## Ge2Bi2SeSTe3 (No. 8)
GGA-PBEsol results
remark: doubtful: the cell and its end members may not have kept one structure
mixing enthalpy with respect to Cm Ge$_{2}$Bi$_{2}$Se$_{2}$Te$_{3}$ and Cm Ge$_{2}$Bi$_{2}$S$_{2}$Te$_{3}$: 2.477 meV per atom